Simulation summary

Crystal	System	Functional	Remark	Result
an O vacancy near the interface of amorphous La2O3 on amorphous SiO2	6.1 Å into the amorphous La2O3 from interface 1, at a site bonded to 4 La	HSE06	one site in one model; the glass itself may hold the carrier; includes a wider rearrangement of the stack; this method missed its lab check; includes rebonding	vertical trap level E_T − E_V(a-La2O3) for charge -1 → 0 3.31 eV; reorganization energy in the final charge state, q = -1 → 0 0.63 eV; ΔQ = (Σ m_i ΔR_i²)^½ between charge states 0 and -1 7.8 amu^½ Å
near-interface oxygen vacancy in a-La2O3/a-HfO2	at a depth of 0.5 Å in amorphous La2O3 from interface 1, with 1 Hf and 3 La nearest neighbors	HSE06	one site in one model; the glass itself may hold the carrier; this method missed its lab check	vertical trap level E_T − E_V(a-La2O3) for charge -1 → -2 5.02 eV; reorganization energy in the final charge state, q = -1 → -2 0.46 eV; vertical trap level E_T − E_V(a-La2O3) for charge -2 → -1 3.93 eV; reorganization energy in the final charge state, q = -2 → -1 0.63 eV; ΔQ = (Σ m_i ΔR_i²)^½ between charge states -1 and -2 3.4 amu^½ Å